Computed values

compound, case, method, remark, result
"(0001) face of low quartz (α-SiO2), terminated by geminal silanols at 9.7 per nm²", "surface O atom (bonded to Si, and to Zr of the adsorbate; accepting an H bond from O; 0.3 Å above the adsorbate-free surface's top heavy atom) beside reacted Zr(NMe2)4 (turned into C8H25N4Zr (with H from the slab, on O)), coverage 0.70 × 10¹⁴ cm⁻²", r2SCAN on r2SCAN+rVV10 geometries, other products may be lower, "ground-state Bader charge of O -1.53 e; Bader charge on O in the core-hole state, including the charge of the hole -0.87 e"
"free-standing rs-AlN(110) (bulk space group Fm-3m, thickness of 9 cation layers)", adsorbate-free, r2SCAN+rVV10, the same calculation in HSE06 missed its lab check; the k-mesh can miss a band edge, bulk-referenced ionization potential (average of the two surfaces) 5.50 eV
splitting of CH2CCCH* into co-products CH2CC* and CH* on the (211) face of rhodium, -, harmonic transition-state theory on optB88-vdW//rev-vdW-DF2, the same calculation in rev-vdW-DF2 missed its lab check on barriers, "log10 k_fwd (s⁻¹) at 200 °C 0.5; log10 k_fwd (s⁻¹) at 300 °C 2.7; log10 k_fwd (s⁻¹) at 400 °C 4.3; log10 of the reverse rate constant in s⁻¹ at 300 °C, per site at unit coverages -2.0"
amorphous In-Ga-Zn-O (In:Ga:Zn = 2:1:1), "O atom (neighbours Ga at 1.84 Å (which has 4 O), In at 2.10 Å (5 O), In at 2.17 Å (5 O)), defect-free, melt-quenched sample 1, broadened by 1 eV, energy scale aligned to the experimental peak of ZnO", LAK with a full core hole on r2SCAN geometries, such values missed their lab check; a learned potential made the glass, "rising-edge energy at 0.25 Mb in the O K-edge absorption spectrum 531.91 eV; O K-edge absorption centroid position in the 528–548 eV window 538.32 eV; E_peak (O K-edge XAS, peak 1 of 2) 533.7 eV; energy of the 2nd of 2 maxima in the oxygen K-edge X-ray absorption spectrum 539.7 eV"
adsorbed RuO4 on a bare monoclinic HfO2 (-111) surface, associative (non-dissociative) adsorption at 0.76 nm⁻², rev-vdW-DF2//r2SCAN+rVV10, "not checked against measurements; the gap nearly closes, so it's sensitive to the cell and method", adsorbate binding energy Eb (more negative = stronger binding) -1.04 eV
"2H-MoSe2:V (P63/mmc, [V] = 3.2×10²⁰ cm⁻³, 2% of Mo sites)", "bulk layered material, ordered neutral dopants, lattice constants fixed at pristine r2SCAN+rVV10 values, SOC neglected", r2SCAN on r2SCAN+rVV10 geometries, not checked against measurements, no. of itinerant holes per dopant atom 1
"a 6-atom Cu cluster on Si(100)-(2×1), with one OH and one H on each dimer, and every OH on the same side of the row", "lowest form found, unreacted with the surface", PBEsol, the same calculation in r2SCAN+rVV10 missed its lab check; an atom lies within the surface; rests on an intact structure that is metastable against reacting with the surface; the flat form isn't level, "energy per atom relative to the bulk metal 1.02 eV; average energy per atom needed to remove all atoms of the cluster from the surface to vacuum as free atoms 3.05 eV; E_4 + E_2 − EN (adsorbed clusters, N the total number of atoms) 1.03 eV; E_3 + E_3 − EN (adsorbed clusters, N the total number of atoms) 1.21 eV"
gas-phase reaction MoCl4(OiPr) → MoCl3(OiPr) + Cl, -, CCSD(T)//PBE0-D3(BJ), -, reaction enthalpy for bond cleavage at 298 K 232.8 kJ/mol